Computed values

Tetrakis(dimethylamido)hafnium adsorbed on a full inhibitor layer of aniline (bound by aniline → C6H6N* + ½ H2; 3.5 per nm²), less one molecule per cell, on tungsten (110) surface with an ordered (2×1) oxygen adlayer in three-fold hollows at half-monolayer coverage (lateral cell area: 1.70 nm²) was studied in r2SCAN+rVV10 (remark: not checked against measurements), where its adsorption energy for molecular (undissociated) adsorption, negative if favorable equals -1.13 eV. The reaction Si-H* + RuO4 → Si-(RuO4·H)* on Si-H-terminated α-cristobalite SiO2(101) (4.9 groups/nm²) (supercell area 1.63 nm², p_gas = 10 Pa) was studied in transition-state theory on rev-vdW-DF2//r2SCAN+rVV10 (remark: this method missed its lab check on sticking probabilities; a lower, reacted state exists), where its base-10 logarithm of the per-site net rate in s⁻¹ at 150 °C, assuming no competing reactions equals -1.2, its base-10 logarithm of the per-site net rate in s⁻¹ at 250 °C, assuming no competing reactions equals -0.8, its base-10 logarithm of the per-site net rate in s⁻¹ at 350 °C, assuming no competing reactions equals -0.5 and its base-10 logarithm of the per-site net rate in s⁻¹ at 450 °C, assuming no competing reactions equals -0.3. Within rev-vdW-DF2//r2SCAN+rVV10, the reaction [C4H9S]* + MoCl5 → Cl* + [C4H9S]MoCl4 at a full inhibitor layer of butanethiol (bound by BuSH → C4H9S* + ½ H2; 5.4 per nm²) on pristine Pt(111) (lateral cell area: 1.67 nm²) (remark: not checked against measurements; its electronic state is in doubt) is found to have a reaction energy with the products still adsorbed, referenced to the separated reactants of -0.79 eV. Within rev-vdW-DF2//r2SCAN+rVV10, the reaction N-H* + Ru(EtCp)2 → N-Ru(EtCp)* + EtCpH (Ru(EtCp)2 = bis(ethylcyclopentadienyl)ruthenium) at a full inhibitor layer of pinacolborane (bound by HBpin + H* → BC6H12O2* + H2; 1.7 per nm²) on amorphous Si3N4, surface groups: 4.3 NH2/nm² + 4.3 NH/nm² (lateral cell area: 1.16 nm²) (remark: not checked against measurements; its edge-sharing tetrahedra may be unusually reactive; one patch of a glass that a learned potential made; the slab has a lower form) is found to have a ΔE_TS (vs. separated reactants) of 2.01 eV, a reaction barrier from the adsorbed state of 2.65 eV, an increase in TS energy caused by the inhibitor, relative to the uninhibited surface, each at its best site of 0.38 eV, a reaction energy with the products still adsorbed, referenced to the separated reactants of 1.57 eV and an E(separated products) − E(separated reactants) of 2.56 eV. Within optB88-vdW//r2SCAN+rVV10, the reaction Mo(cht)(CO)2* + H2 → MoH(cht)(CO)2* + H* (with that H on an atom that held the fragment) on amorphous MoO3 with 4.1 OH per nm² (a model of molybdenum's native oxide), carrying the product of Mo(cht)(CO)3 → Mo(cht)(CO)2* + CO (lateral cell area: 1.46 nm²) (remark: not checked against measurements; one patch of a glass that a learned potential made; the precursor's own reaction is doubtful; the reference surface relaxed to a lower form; the surface rearranged as it relaxed) is found to have a reaction energy with the products still adsorbed, referenced to the separated reactants of 0.10 eV. The reaction MoOF3* + H2 → MoHOF2* + HF on AlN(0001), with NH2 on three in four of the top Al atoms and NH3 on the rest, carrying the product of N-H* + MoOF4 → N-MoOF3* + HF (1.00 nm² cell) was studied in rev-vdW-DF2//r2SCAN+rVV10 (remark: not checked against measurements; the polar slab has an unscreened field; the precursor's own reaction is doubtful; the reference surface relaxed to a lower form), where its reaction barrier from the adsorbed state equals 1.36 eV, its ΔE_TS (vs. separated reactants) equals 1.31 eV, its reaction energy with the products still adsorbed, referenced to the separated reactants equals 1.04 eV, its E(separated products) − E(separated reactants) equals 1.52 eV and its reaction energy for desorption of the gaseous product equals 0.48 eV. The reaction [C2H3O2]* + HfCp(OMe)3 → OMe* + [C2H3O2]Hf(C5H5)(OMe)2* (HfCp(OMe)3 = (cyclopentadienyl)trimethoxohafnium) at a full inhibitor layer of acetic acid (bound by AcOH + OH* → C2H3O2* + H2O; 6.7 per nm²), less one molecule per cell, on amorphous HfO2 with 6.7 OH per nm² (1.19 nm² cell) was studied in ωB97M-V//r2SCAN+rVV10 (remark: not checked against measurements; one patch of a glass that a learned potential made), where its reaction energy with the products still adsorbed, referenced to the separated reactants equals -1.73 eV. The reaction [C11H19O2]* + Mo(CO)6 → [C11H19O2]Mo(CO)5* + CO at a full inhibitor layer of 2,2,6,6-tetramethyl-3,5-heptanedione (enol) (bound by Hthd → C11H19O2* + ½ H2; 1.7 per nm²) on bare TiN(100) surface (supercell area 1.78 nm², p_gas = 10 Pa) was studied in transition-state theory on r2SCAN+rVV10 (remark: not checked against measurements; from a constrained structure, not a true saddle; its electronic state is in doubt; with estimated vibrations), where its log10 of the prefactor of the reaction from the adsorbed state in s⁻¹ at 250 °C equals 10.6 and its log k (base 10, k in s⁻¹) for the surface reaction from the adsorbed state at 250 °C equals -9.7. Within transition-state theory on r2SCAN+rVV10, the reaction SiMe2(NMe2)2 → C6H17N2Si* + H* (by C-H scission, with the H going to the surface's N; SiMe2(NMe2)2 = bis(dimethylamino)dimethylsilane) on uncovered cubic TaN(100) in a distorted form (supercell area 1.54 nm², p_gas = 10 Pa) (remark: this method missed its lab check on sticking probabilities; a structure isn't fully relaxed; the ideal slab's distortion is peculiar to this cell; with estimated vibrations) is found to have a log10 of the prefactor of the reaction from the adsorbed state in s⁻¹ at 250 °C of 13.3 and a log k (base 10, k in s⁻¹) for the surface reaction from the adsorbed state at 250 °C of 5.7. The reaction CoCp2 → C10H9Co* + H* (by C-H scission; CoCp2 = bis(cyclopentadienyl)cobalt) at a full inhibitor layer of acetic acid (bound by AcOH → C2H3O2* + ½ H2; 6.8 per nm²) on pristine Co(0001) (supercell area 1.47 nm², p_gas = 10 Pa) was studied in transition-state theory on r2SCAN+rVV10 (remark: not checked against measurements; an unconfirmed saddle; the inhibitors move aside, over an unknown barrier; with estimated vibrations), where its Arrhenius activation energy for reaction from the adsorbed state (250 °C) equals 2.58 eV, its log10 of the prefactor of the reaction from the adsorbed state in s⁻¹ at 250 °C equals 11.2, its log k (base 10, k in s⁻¹) for the surface reaction from the adsorbed state at 250 °C equals -13.6, its common logarithm of the rate coefficient for the reverse process (per second) at 250 °C equals 5.9 and its log10 of the reactive sticking probability at 250 °C equals -27.8. The reaction [C2H5O]* + Ru(tmm)(CO)3 → [C2H5O]Ru(tmm)(CO)2* + CO (Ru(tmm)(CO)3 = tricarbonyl(trimethylenemethane)ruthenium) at a full inhibitor layer of ethanol (bound by EtOH + OH* → C2H5O* + H2O; 5.7 per nm²), less one molecule per cell, on native cobalt oxide, modelled as wurtzite CoO(0001) with 5.7 bridging OH/nm² (lateral cell area: 1.40 nm²) was studied in r2SCAN+rVV10 (remark: not checked against measurements; from a constrained structure, not a true saddle; other bonds change too), where its ΔE_TS (vs. separated reactants) equals 2.63 eV and its reaction barrier from the adsorbed state equals 3.04 eV. Within transition-state theory on rev-vdW-DF2//r2SCAN+rVV10, Si(NCO)4 adsorbed on a full inhibitor layer of aniline (bound by aniline → C6H6N* + ½ H2; 5.4 per nm²) on pristine Cu(111) (supercell area 1.48 nm², p_gas = 10 Pa) (remark: not checked against measurements; with estimated vibrations) is found to have a log10(equilibrium coverage) of the molecularly adsorbed species at 250 °C, as a fraction of sites and with reactions neglected of -11.0. Within transition-state theory on r2SCAN+rVV10, the reaction Ru(tmm)(CO)3 → C7H5O3Ru* + H* (by C-H scission; Ru(tmm)(CO)3 = tricarbonyl(trimethylenemethane)ruthenium) at a full inhibitor layer of p-toluidine (bound by toluidine → C7H8N* + ½ H2; 1.9 per nm²) on bare Ru(0001) (1.57 nm² cell, gas at 10 Pa) (remark: not checked against measurements; no path to this product was searched; the inhibitors move aside, over an unknown barrier; with estimated vibrations) is found to have a common logarithm of the rate coefficient for the reverse process (per second) at 250 °C of -14.1. Within rev-vdW-DF2//r2SCAN+rVV10, the reaction [C4H9S]* + MoO2Br2 → Br* + [C4H9S]MoO2Br* at a full inhibitor layer of butanethiol (bound by BuSH → C4H9S* + ½ H2; 5.9 per nm²) on pristine Mo(110) (lateral cell area: 1.54 nm²) (remark: not checked against measurements; the top may be a constrained point on the way into the layer) is found to have a ΔE_TS (vs. separated reactants) of 1.47 eV. Within transition-state theory on r2SCAN+rVV10, the reaction MoCl5 → MoCl4* + Cl* at a full inhibitor layer of aniline (bound by aniline + OH* → C6H6N* + H2O; 4.9 per nm²), less one molecule per cell, on (0001) facet of wurtzite-type ZnO bearing 5.6 bridging hydroxyl (OH) groups per square nanometer (supercell area 1.44 nm², p_gas = 10 Pa) (remark: not checked against measurements; from a constrained structure, not a true saddle; the adsorbed precursor is ionized, so this holds only at about one per cell; the inhibitors move aside, over an unknown barrier; the polar slab has an unscreened field; the top may be a constrained point on the way into the layer; the top of the way in, as none of the reaction's own was located; with estimated vibrations) is found to have an Arrhenius activation energy for reaction from the adsorbed state (400 °C) of 0.27 eV, a log10 of the prefactor of the reaction from the adsorbed state in s⁻¹ at 400 °C of 12.2, a log k (base 10, k in s⁻¹) for the surface reaction from the adsorbed state at 400 °C of 10.2 and a log₁₀ of the forward reaction rate per surface site (s⁻¹) at 400 °C, back reaction ignored of 3.7. Within r2SCAN+rVV10, the reaction [C4H9S]* + Hf(NMe2)4 → NMe2* + [C4H9S]Hf(NMe2)3 (Hf(NMe2)4 = tetrakis(dimethylamido)hafnium) at a full inhibitor layer of butanethiol (bound by BuSH + NH2* → C4H9S* + NH3; 3.4 per nm²) on Si(100)(2×1) saturated with one NH2/H pair per dimer (all NH2 on one side of the row) (lateral cell area: 1.18 nm²) (remark: not checked against measurements) is found to have a ΔE_TS (vs. separated reactants) of 1.49 eV, a reaction barrier from the adsorbed state of 2.14 eV, a reaction energy with the products still adsorbed, referenced to the separated reactants of -0.95 eV and an E(separated products) − E(separated reactants) of -0.01 eV.